{"compound": "bixbyite In2O3", "space_group": "Ia-3", "system": "Hf on In's site next to interstitial F, charge +1, spin 1/2, on the In site with 6 O at a mean 2.19 Å, about C1 symmetry, nucleus: In with 6 O at 2.11 to 2.34 Å, 2.34 Å from the atom with the most spin", "method": "PBEsol on HSE06 geometries", "remark": "a lower, rearranged state exists; the sign means little, as η is near 1", "¹¹⁵In nuclear quadrupole coupling constant [MHz]": 139}